DFT results

Crystal  System  Method  Remark  Calculated mean position of the majority-spin Ta d level in the band gap with respect to the valence band top [eV]  Calculated lower edge of the majority-spin in-gap Ta d band relative to the VBM [eV]  Calculated majority-spin Ta d gap-level top, E − E$_{VBM}$ [eV]  Occupation of the in-gap Ta d level in the majority-spin channel [%]  Fraction on Ta of the majority-spin Ta d level in the gap [%]
rutile GeO2 (P42/mnm) with Ta on 6.25% of the Ge sites (2.2×10²¹ cm⁻³)  periodic array of neutral dopants, at the undoped r2SCAN lattice, no spin-orbit coupling  HSE06 on r²SCAN geometries  not checked against measurements  3.48  3.46  3.50  100  77